First-principles data

formula, symmetry, case, method, remark, result
K3Hf2ZrTe6, Cm, -, r²SCAN, -, atomic volume 31.4 A^3/atom
YNiGa2Al4, P4/mmm, -, HISS, -, electronic DOS in a window of about ±0.2 eV centered on the Fermi energy 0.146 states/eV per atom
InAl3Sb2P2, P3m1, +1.5% uniaxial strain along [1-100], revTPSS, -, "E(ε) − E(0) 1.473 meV per atom; uniaxial stress (+ tensile, − compressive) 1.280 GPa"
TeI3, Cm, -, MS1, -, theoretical lowest direct band-gap energy E_dir 1.533 eV
CsNaPtH2, R3m, -, PBEsol, -, atomic volume 26.6 A^3/atom
CuAgHgSnS4, I-4, "+2.25% equibiaxial strain in (001), other strain components zero", r²SCAN, -, E(ε) − E(0) 9.438 meV per atom; average of the two in-plane principal stresses (tension taken as positive) 2.787 GPa
Ge2STe3, Cm, on the lattice of Si2STe3, rVV10, without LO-TO splitting, top zone-centre optical mode 348 cm^-1
Cd3In2O6, R3m, with the lattice vectors of Mg3In2O6, HSE06, -, theoretical lowest direct band-gap energy E_dir 1.631 eV
Ti4Cu, I4/mmm, -, SevenNet-l3i5 (machine-learned potential), -, elastic stiffness constant C44 36.15 GPa; Voigt-Reuss-Hill Poisson ratio ν_VRH 0.418; isotropic aggregate V_P 5.231 km/s; aggregate shear-wave velocity V_S 1.960 km/s; Debye temperature Θ_D from the average sound velocity 261.3 K
TiNb2CN2, I4/mmm, -, PBEsol, -, electronic DOS in a window of about ±0.2 eV centered on the Fermi energy 0.385 states/eV per atom; Voigt–Reuss–Hill shear modulus 165.6 GPa; Hill-averaged Young's modulus 418.5 GPa; elastic stiffness constant C11 541.2 GPa; elastic stiffness constant C12 292.9 GPa; elastic stiffness constant C13 124.5 GPa
AgBC4P4, P-43m, -, HSE06, -, theoretical energy gap 3.99 eV
ordered Sc0.5Ga0.5N, R-3m, "+2% strain along [0001], no Poisson relaxation", DD-RSH-CAM, -, theoretical lowest direct band-gap energy E_dir 4.004 eV
Fr2GeCl4, I4/mmm, -, LDA+SOC, -, theoretical energy gap 1.51 eV
PdCu7, Fm-3m, -, PBEsol, without LO-TO splitting, top zone-centre optical mode 278 cm^-1
ordered InAs0.75Sb0.25, R3m, -1% (0001) biaxial strain, r²SCAN, -, E(ε) − E(0) 2.125 meV per atom; average of the two in-plane principal stresses (tension taken as positive) -1.146 GPa
Rb2ScInBr6, R-3, -, mTASK, doubtful, hole effective mass (harmonic mean over directions) 0.943 m_0
NaSnGaF6, P312, -, PET-MAD-S 1.6 (machine-learned potential), -, softest optical mode frequency at q = 0 (negative if unstable) -31.63 cm^-1
TaNi5, Cmmm, -0.75% (001) biaxial strain, HISS, -, theoretical energy gap 0.00 eV
Co2AgAl, P3m1, "+2% strain along [1-100], no Poisson relaxation", r²SCAN, -, average nearest-neighbor distance ⟨d_NN⟩ 2.520 Å; shortest center-to-vertex distance in the Ag coordination polyhedron 2.711 Å; distance from Ag to its farthest first-shell neighbor 2.816 Å
Nb3Ir2NiZnAl2, Amm2, -, PBEsol, doubtful, EPC constant λ 0.506
Hf2TaNb3N6, R32, -, WC, -, theoretical energy gap 0.00 eV
Mg2SCl2, P-3m1, -, rev-vdW-DF2, doubtful, hole effective mass (harmonic mean over directions) 0.674 m_0
Na4BaAs2, R-3m, -, HSE06, -, softest optical mode frequency at q = 0 (negative if unstable) 61.91 cm^-1
Cs2KSc3Te6, C2/m, -, PBEsol, doubtful, electron band mass 0.55 m_0